Within r2SCAN+rVV10, Rb3K2AuBi2 (R-3m, no. 166) is found to have an average partial charge on rubidium by Bader partitioning of 0.71 e, an average partial charge on potassium by Bader partitioning of 0.71 e, an average partial charge on gold by Bader partitioning of -0.85 e and an average partial charge on bismuth by Bader partitioning of -1.35 e.
K2TeF7 (C2/c, no. 15) was studied in DFT-r2SCAN, where its average partial charge on potassium by Bader partitioning equals 0.92 e, its average partial charge on tellurium by Bader partitioning equals 3.20 e and its average partial charge on fluorine by Bader partitioning equals -0.72 e.
SrPdZn2In (Imm2) was studied in DFT-r2SCAN, where its average partial charge on strontium by Bader partitioning equals 1.40 e, its average partial charge on palladium by Bader partitioning equals -1.03 e, its average partial charge on zinc by Bader partitioning equals -0.20 e and its average partial charge on indium by Bader partitioning equals 0.02 e.
NiPd4Al (Cmmm, no. 65) was studied in DFT-r2SCAN, where its average partial charge on nickel by Bader partitioning equals 0.20 e, its average partial charge on palladium by Bader partitioning equals -0.55 e and its average partial charge on aluminum by Bader partitioning equals 1.99 e.
Within DFT-r2SCAN, KBaRhO3 (C2/m, no. 12) is found to have an average partial charge on potassium by Bader partitioning of 0.83 e, an average partial charge on barium by Bader partitioning of 1.54 e, an average partial charge on rhodium by Bader partitioning of 1.09 e and an average partial charge on oxygen by Bader partitioning of -1.15 e.
Within DFT-r2SCAN, Sr2GeO4 (Pna21, no. 33) is found to have an average partial charge on strontium by Bader partitioning of 1.63 e, an average partial charge on germanium by Bader partitioning of 2.36 e and an average partial charge on oxygen by Bader partitioning of -1.41 e.
Gd2OsB6 (Pbam, no. 55) was studied in DFT-r2SCAN, where its average partial charge on gadolinium by Bader partitioning equals 1.60 e, its average partial charge on osmium by Bader partitioning equals -0.10 e and its average partial charge on boron by Bader partitioning equals -0.52 e.
Within DFT-r2SCAN, Sc2SiSb (Cmcm) is found to have an average partial charge on scandium by Bader partitioning of 1.51 e, an average partial charge on silicon by Bader partitioning of -1.43 e and an average partial charge on antimony by Bader partitioning of -1.59 e.